## hexagonal NbWSe2Te2 [P-6m2, no. 187], Br-for-Se substitution (Br_{Se}), sublattice concentration 1/8
rev-vdW-DF2 results
remark: doubtful: it includes the strain energy of another functional's geometry
substitution energy: 0.86 eV

## hexagonal WMoS2Se2 [P-6m2, no. 187], Cr-for-Mo substitution (Cr_{Mo}), sublattice concentration 1/4
LAK results
remark: doubtful: it includes the strain energy of another functional's geometry
substitution energy: 1.75 eV

## trigonal ordered Sn0.25Ge0.625Si0.125 [P3m1, no. 156], Sb-for-Sn substitution (Sb_{Sn}) (next to 3 Ge and 1 Si), sublattice concentration 1/8
r²SCAN results
remark: doubtful: it includes the strain energy of another functional's geometry
substitution energy: 0.49 eV

## ZrTi2N3 [P-3m1], Mn substituting for Ti, 1 in 8
GGA-PBE results
substitution energy: 3.37 eV

## monoclinic indium monoiodide (InI) [C2/c, no. 15], Cd-for-In substitution (Cd_{In}), sublattice concentration 1/14
DFT-LDA results
remark: doubtful: it includes the strain energy of another functional's geometry
substitution energy: 0.70 eV

## tetragonal HfZrGeTiO8 [I-4, no. 82], Nb-for-Hf substitution (Nb_{Hf}), sublattice concentration 1/4
r²SCAN results
remark: doubtful: it includes the strain energy of another functional's geometry
substitution energy: 3.55 eV

## orthorhombic Ir7Pt intermetallic [Cmmm, no. 65], Pd-for-Pt substitution (Pd_{Pt}), sublattice concentration 1/4
GGA-PBEsol results
substitution energy: 0.13 eV

## defect chalcopyrite zinc gallium telluride, Pb-for-Ga substitution (Pb_{Ga}) (site 1 of 2), sublattice concentration 1/10
GGA-PBE results
remark: doubtful
substitution energy: 1.04 eV

## tetragonal iron thiochromite (FeCr2S4) [I41/amd, no. 141], Ti-for-Cr substitution (Ti_{Cr}), sublattice concentration 1/8
r²SCAN results
remark: doubtful: it includes the strain energy of another functional's geometry
substitution energy: -1.00 eV

## trigonal indium gallium aluminum nitride In4Ga3AlN8 [P3m1, no. 156], Zn-for-In substitution (Zn_{In}) (site 2 of 4), sublattice concentration 1/12
r²SCAN results
substitution energy: 0.92 eV

## CuAu-type NaBi, Ti-for-Na substitution (Ti_{Na}), sublattice concentration 1/16
r²SCAN results
substitution energy: 0.73 eV

## Ir3Ge7-type trimolybdenum heptaantimonide, Sn-for-Sb substitution (Sn_{Sb}) (7-fold site), sublattice concentration 1/28
DFT-LDA results
remark: doubtful: it includes the strain energy of another functional's geometry
substitution energy: 0.54 eV

## Sn3S2Se4, Ga substituting for Sn (next to 3 S and 3 Se) in a sheet, 1 in 9
GGA-PBE results
substitution energy: 0.65 eV

## trigonal Hf2ZrS3Se3 [P3m1, no. 156], Br-for-S substitution (Br_{S}) (site 3 of 3), sublattice concentration 1/12
rev-vdW-DF2 results
substitution energy: 0.33 eV

## Ba3N [P63/mcm], Y substituting for Ba, 1 in 18
PET-OMAD-S (machine-learned potential) results
substitution energy: -0.60 eV

## hexagonal ordered Ge1.5Si1.5N4 [P-6, no. 174], C-for-N substitution (C_{N}) (next to 3 Ge), sublattice concentration 1/16
SevenNet-0+D3(BJ) (machine-learned potential) results
substitution energy: 2.84 eV

## trigonal gallium(III) antimonide (GaSb) [P3m1, no. 156], Si-for-Ga substitution (Si_{Ga}), sublattice concentration 1/18
PET-OMAD-S (machine-learned potential) results
substitution energy: 0.70 eV

## orthorhombic gallium aluminum phosphide Ga5AlP6 [C222, no. 21], C-for-P substitution (C_{P}) (next to 4 Ga), sublattice concentration 1/12
PET-OMAD-S (machine-learned potential) results
substitution energy: 2.62 eV

## trigonal GaAlNP [P3m1, no. 156], Pb-for-Ga substitution (Pb_{Ga}), sublattice concentration 1/9
GGA-PBEsol results
substitution energy: 3.52 eV

## trigonal Cd5ZnSeTe5 [P3m1, no. 156], Sb-for-Te substitution (Sb_{Te}) (site 4 of 5), sublattice concentration 1/15
GGA-PBEsol results
substitution energy: 1.49 eV

## KFe2As2 [I4/mmm], Pt substituting for Fe, 1 in 10
r²SCAN results
remark: doubtful: it includes the strain energy of another functional's geometry
substitution energy: -2.57 eV

## monoclinic LiAsSe2 [C2/m, no. 12], Si-for-As substitution (Si_{As}), sublattice concentration 1/8
GGA-PBE results
remark: doubtful: it includes the strain energy of another functional's geometry
substitution energy: 0.10 eV

## Cs2LiCl3 [P21/m], Te substituting for Cl (7-fold site), 1 in 12
GGA-PBE results
substitution energy: 3.48 eV

## tetragonal scandium indium nitride Sc2InN3 [I4/mmm, no. 139], Si-for-N substitution (Si_{N}) (next to 4 In and 2 Sc), sublattice concentration 1/15
GGA-PBEsol results
remark: doubtful: it includes the strain energy of another functional's geometry
substitution energy: 5.58 eV

## triclinic ordered Hf0.5Ti0.5Si2 [P-1, no. 2], Y-for-Hf substitution (Y_{Hf}), sublattice concentration 1/6
GGA-PBE results
substitution energy: 0.48 eV

## beta-trisilicon tetranitride, O-for-N substitution (O_{N}) (site 2 of 2), sublattice concentration 1/16
GGA-PBEsol results
remark: doubtful: it includes the strain energy of another functional's geometry
substitution energy: 1.11 eV

## rhombohedral GaBP2 [R3m, no. 160], Si-for-Ga substitution (Si_{Ga}), sublattice concentration 1/7
PET-MAD-S 1.6+D3(BJ) (machine-learned potential) results
substitution energy: -0.12 eV

## cubic RhAl2 intermetallic [Fm-3m, no. 225], Si-for-Al substitution (Si_{Al}), sublattice concentration 1/16
revTPSS results
remark: doubtful: it includes the strain energy of another functional's geometry
substitution energy: -0.12 eV

## rhombohedral indium aluminum oxide InAlO3 [R3c, no. 161], Ge-for-Al substitution (Ge_{Al}), sublattice concentration 1/8
PET-OMat-S (machine-learned potential) results
substitution energy: 4.62 eV

## trigonal ordered Si0.5Ge0.25Sn0.25 [P3m1, no. 156], S-for-Ge substitution (S_{Ge}), sublattice concentration 1/9
GGA-PBE results
remark: doubtful: it includes the strain energy of another functional's geometry
substitution energy: 0.03 eV

## B20 CoSi [P213], Pt substituting for Co, 1 in 16
GGA-PBE results
remark: doubtful
substitution energy: 0.61 eV

## rhombohedral Sb2Se2Te [R3m, no. 160], P-for-Te substitution (P_{Te}), sublattice concentration 1/7
PET-MAD-S 1.6 (machine-learned potential) results
remark: doubtful: it includes the strain energy of another functional's geometry
substitution energy: 0.62 eV